DFT results

* Cs3RbPd2H4 (Amm2): r2SCAN bulk modulus 15 GPa
* monoclinic CaC2N2S2 (C2/c, No. 15): PBEsol bulk modulus 32 GPa
* La4PtCu3 (Pmm2): r2SCAN bulk modulus 57 GPa
* tetragonal PtIn5 (I4/mcm, No. 140): PET-MAD-S 1.6 (machine-learned potential) bulk modulus 64 GPa
* tetragonal SrMg2InGe (I4mm, No. 107): PBEsol bulk modulus 44 GPa
* tetragonal Mg2Pt5P2 (P4/mmm, No. 123): PBEsol bulk modulus 182 GPa
* HfPd6Zn5 (Cmmm): PBEsol bulk modulus 167 GPa
* AgCuGa2TeSe3 (P1): PBEsol bulk modulus 61 GPa
* monoclinic Pt3SnSeS7 (Cm, No. 8): PET-OMat-S+D3(BJ) (machine-learned potential) (remark: doubtful: it relaxed to a cell whose proportions differ from the given one's by over 8%) bulk modulus 57 GPa
* tetragonal MgIr2O6 (P4_2/mnm, No. 136): MACE-MPA-0 (machine-learned potential) bulk modulus 186 GPa
* rhombohedral Cu2AgSn3Sb3 (R3, No. 146): r2SCAN+rVV10 (remark: doubtful) bulk modulus 27 GPa
* rhombohedral VCd3Ga3 (R-3m, No. 166): HSE06 bulk modulus 83 GPa
* TaWGe (P-62m): PBEsol bulk modulus 245 GPa
* tetragonal SnZn2Sb2 (I4cm, No. 108): r2SCAN bulk modulus 50 GPa
* Cs4Pd2Te3Se (Pm): MACE-MPA-0 (machine-learned potential) bulk modulus 19 GPa
* AlIn3AsSb3 (Cm): r2SCAN bulk modulus 50 GPa